DFT results

(11-20)-oriented AlScO3 surface in R3c, 7.6 Å film by PBEsol → nearest-neighbor distance averaged over all atoms 1.896 Å, slab thickness between the outermost nuclei 6.659 Å, closest atom–atom distance 1.804 Å